Simulation summary

| formula | symmetry | case | theory | largest persistent d-electron local moment in the paramagnet [μ_B] | max. instantaneous d moment [μ_B] | quasiparticle mass enhancement |
|---|---|---|---|---|---|---|
| ordered Zr0.5Ti0.5Pd | P4/mmm | -1.5% isotropic strain within the (001) plane | PBEsol+DMFT | 0.239 | 1.638 | 1.136 |